| Crystal | Symmetry | Case | Method | Remark | Result |
|---|---|---|---|---|---|
| silicon carbodiimide nitride (Si2CN4) | Aea2, orthorhombic | P_C | DD-RSH-CAM | this charge state isn't settled | distance from the P atom to its nearest neighbour, N (charge +1) 1.48 Å; displacement of the P atom from the lattice site (charge +1) 0.62 Å; distance from the P atom to its nearest neighbour, N (charge 0) 1.51 Å; displacement of the P atom from the lattice site (charge 0) 0.52 Å; distance from the P atom to its nearest neighbour, N (charge -1) 1.56 Å; displacement of the P atom from the lattice site (charge -1) 0.67 Å |
| wurtzite Al0.67Sc0.33N with Ti on 4.17% of the cation sites and C on 4.17% of the anion sites | - | zero external stress, single Al30Sc16Ti2C2N46 SQS cell, lowest-lying free (unconstrained) switching path found, 48-f.u. cell | GGA-PBEsol | not checked against measurements | switching barrier 36.4 meV per formula unit |
| gas-phase homolysis Al(C3H5) → Al + C3H5• (allyl) | - | - | ωB97M-V//ωB97X-D3(BJ) | not checked against measurements | bond dissociation energy at 0 K 2.75 eV |
| rocksalt MgO with 1 Mg replaced by Be in a supercell of 16 formula units | - | (111) film clamped to the lattice of NbN, space group Cm, pseudocubic axes a ≤ b ≤ c, single domain at 0 K and fixed strain | DFT-LDA | the same calculation in r2SCAN+rVV10 missed its lab check; r2SCAN+rVV10 misses the rise in permittivity seen in real (Be,Mg)O films | lowest principal static permittivity 11.7; middle principal static permittivity 12.4; highest principal static permittivity 12.7 |
| gaseous F2 | - | name: fluorine | PBE0-D3(BJ)//ωB97X-D3(BJ) | not checked against measurements | adiabatic electron affinity (the anion is much stretched) 3.38 eV; anion vertical detachment energy (the anion is much stretched) 4.71 eV |
| 4H-SiC | P63mc | B on C's site next to a vacancy of C, 4H polytype, charge 0, spin 1/2, on the quasi-cubic site of C and the quasi-cubic site of C, about C1 symmetry, nucleus: Si with 3 C at 1.87 to 1.92 Å, 3.21 Å from the atom with the most spin | PBEsol on HSE06 geometries | - | net spin on the atom (in its Voronoi cell) 0.157 electrons |
| low-density amorphous InGaZnO4 (5.24 g/cm³) | - | Zn atom (bonded to 3 O; 3.87 Å from the defect) at interstitial H (charge -1; as H on metal; nearest metals Zn at 1.6 Å, Zn at 1.8 Å, Zn at 3.3 Å, Ga at 3.4 Å and Ga at 3.7 Å) | HSE06 on r2SCAN geometries | such values missed their lab check; a learned potential made the glass; usually not the lowest form at this charge | quadrupole coupling C_Q of ⁶⁷Zn 47.9 MHz |
| amorphous In-Ga-Zn oxide (In:Ga:Zn = 1:3:6) | - | In atom (bonded to 6 O; 3.64 Å from the defect) at an O vacancy (charge +2; the missing O was bonded to 4 Zn; nearest metals Zn at 2.2 Å, Zn at 2.3 Å, Zn at 2.5 Å, Zn at 2.6 Å and Zn at 2.7 Å) | HSE06 on r2SCAN geometries | such values missed their lab check, which had only other elements; a learned potential made the glass | quadrupole coupling C_Q of ¹¹⁵In -101 MHz |